When MnNiSe₂O₈ (space group #164) is calculated with r²SCAN (remark: not the ground state), the bulk modulus K is 97 GPa.
When Zn₂In₂S₂Se₃ (space group #164) is calculated with PET-MAD-S 1.6+D3(BJ) (machine-learned potential), the bulk modulus K is 41 GPa.
In the lab, SiC (β, F-43m) shows a bulk modulus of 220 GPa. When SiC (space group #115) is calculated with PET-OMat-S (machine-learned potential) (remark: doubtful: the cell is unstable against strain in DFT), the bulk modulus K is 168 GPa.
When cubic perovskite KYbF₃ is calculated with SevenNet-l3i5 (machine-learned potential), the bulk modulus K is 55 GPa.
When Ti₃Mo₃CN₂ (space group #157) is calculated with GGA-PBEsol, the bulk modulus K is 242 GPa.
As measured, CsPbBr3 (Pnma) has a bulk modulus of 15.5 GPa. When cubic CsPbBr₃ is calculated with r²SCAN, the bulk modulus K is 21 GPa.
When MnRuNi2Al4 (space group P4/mmm) is calculated with MACE-MPA-0 (machine-learned potential), the bulk modulus K is 160 GPa.
We ran PET-OMat-S (machine-learned potential) on ZrV₃C₂N₂ (space group #187) and found that its bulk modulus K is 274 GPa.